DFT results

A neutral Zr vacancy defect (site 1 of 3) in trigonal C5NZr6 [P-3m1] (36 atoms/cell) was studied in DFT-PBEsol, where its average outward breathing displacement of the defect's nearest neighbours equals 0.139 Å and its largest host-atom relaxation distance equals 0.152 Å.
monoclinic Al4As2InP3 [Cm] was studied in DFT-PBE, where its lowest zone-center optical phonon frequency (negative if imaginary) equals 59.02 cm^-1.
Within rSCAN, neutral interstitial P in rhombohedral ordered AlP0.5As0.5 [R3m] (-1% biaxial strain in the (0001) plane (cubic {111}), 28-atom supercell, referenced to the pure elements) (remark: doubtful: it includes the strain energy of another functional's geometry) is found to have an E_form of 3.48 eV.
A neutral Te vacancy (site 1 of 2) in In2GaTe3 [Immm] (30-atom cell) was studied in DFT (LDA), where its DOS within ~0.4 eV of E_F equals 0.443 states/eV per atom.
Within DFT-PBEsol, the (100) facet of monoclinic Pt-Ni compound Pt2Ni3 [C2/m] (7.5 Å thick film) (remark: doubtful: it includes the strain energy of another functional's geometry) is found to have a surface formation energy of 2.82 J/m².
Within rev-vdW-DF2, a sheet of rhombohedral Bi2GeTe4 [R-3m] (layer number N = 1) is found to have a mean NN distance of 3.033 Å, a thickness d from the bottommost to the topmost atom of 11.06 Å and a unit cell dimension a of 4.331 Å.
The (100) facet of orthorhombic As2Ga3N [Imm2] (7.6 Å thick film) was studied in DFT (LDA), where its CBM depth below vacuum equals 4.23 eV.
A neutral Nb vacancy defect in rhombohedral lithium tantalum niobium oxide Li2TaNbO6 [R3] (40-atom host supercell, chemical potentials taken from the elemental phases) was studied in DFT-PBEsol, where its E_form equals 17.89 eV.
Neutral interstitial Cu in monoclinic Ge5Si7 [Cm] (Ge-rich environment, 24 atoms per supercell) was studied in SevenNet-0 (machine-learned potential), where its E_form equals 0.68 eV.
Within DFT-PBEsol, Mg3ZnSe4 [Cmmm] is found to have a highest Gamma-point phonon wavenumber of the calculated cell of 318.0 cm^-1.
triclinic Al2GeLi2O12Si3 [P1] was studied in DFT-PBE, where its cell volume per atom equals 10.3 Å^3/atom.
The (11-20) facet of trigonal BrClCuLi [P3m1] (9.7 Å thick film) was studied in DFT-PBEsol, where its mean NN distance equals 2.304 Å, its distance between the top and bottom atomic planes of the slab equals 8.120 Å and its minimum atomic pair distance r_min equals 2.226 Å.
Within DFT-PBEsol, the (100) surface of Au3In [I4/mmm] (4.1 Å film) is found to have a mean NN distance of 2.806 Å, a distance between the top and bottom atomic planes of the slab of 2.562 Å and a minimum atomic pair distance r_min of 2.780 Å.
Within DFT-PBEsol, the (10-10) facet of hexagonal yttrium silver silicide YAgSi [P-62m] (6.0 Å thick film) is found to have a DOS within ~0.2 eV of E_F of 0.456 states/eV per atom.
Within DFT-PBEsol, Cd substituting for Al (site 1 of 4) in GaAl7N8 [Cmmm] (1 in 14) is found to have a unit cell dimension a of 5.808 Å, a b-axis length of 8.266 Å, a c lattice constant of 5.826 Å, a ⟨d_NN⟩ (dopant site, 6-fold coordination) of 2.208 Å and a change in average atomic volume of 3.774 %.
Within rev-vdW-DF2, trigonal Hf4SSe6Te [P3m1] is found to have a ΔE_f of -1.37 eV atom⁻¹.